Simulation summary

At the r2SCAN level, a neutral vacant aluminum site in brownmillerite tetracalcium aluminoferrite shows a change in net magnetic moment per vacancy of 1 μ_B.
At the r2SCAN level, a neutral vacant scandium site in Sc4Ag3Zn (P4/mmm) shows a change in net magnetic moment per vacancy of 0.00 μ_B.
At the r2SCAN level, a neutral vacant oxygen site in AcTaO4 (Cmc21) shows a change in net magnetic moment per vacancy of 0.00 μ_B.
According to r2SCAN+rVV10, a neutral vacant sulfur site in NdCuS2 (P21/c) (remark: 4f moments left out) has a change in net magnetic moment per vacancy of 0.00 μ_B.
According to r2SCAN+U, a neutral vacant zinc site in Zn7Mo6O24 (P-1) has a change in net magnetic moment per vacancy of 0.00 μ_B.
According to r2SCAN, a neutral vacant copper site in CeCuAgIn (F-43m) has a change in net magnetic moment per vacancy of 0.00 μ_B.
According to r2SCAN+U, a neutral vacant nickel site in Mg3Ni3MnO8 (R-3m) has a change in net magnetic moment per vacancy of -4 μ_B.
At the HSE06 level, a neutral vacant sulfur site in Cd2SiS4 (I-42m) shows a change in net magnetic moment per vacancy of 0.00 μ_B.
According to r2SCAN+rVV10, a neutral vacant tin site in KSnAs (P63mc) has a change in net magnetic moment per vacancy of 1.24 μ_B.
At the r2SCAN level, a neutral vacant bismuth site in Sr4Bi6O19 (I23) shows a change in net magnetic moment per vacancy of 1 μ_B.
According to r2SCAN, a neutral vacant niobium site in ScNbGe (P4/nmm) has a change in net magnetic moment per vacancy of -2.53 μ_B.
According to r2SCAN, a neutral Mg vacancy in chalcopyrite MgSnAs2 (I-42d) has a change in net magnetic moment per vacancy of 1.47 μ_B.
At the r2SCAN level, a neutral vacant oxygen site in La2MgRuO6 (P21/c) shows a change in net magnetic moment per vacancy of 0.00 μ_B.
At the r2SCAN level, a neutral vacant selenium site in CuGa2AsSe2 (I-4m2) shows a change in net magnetic moment per vacancy of 0.00 μ_B.
According to r2SCAN, a neutral vacant gallium site in InGa5N6 (P3m1) has a change in net magnetic moment per vacancy of 1 μ_B.
According to r2SCAN, a neutral S vacancy in Sc3Se2S (Immm) has a change in net magnetic moment per vacancy of 0.00 μ_B.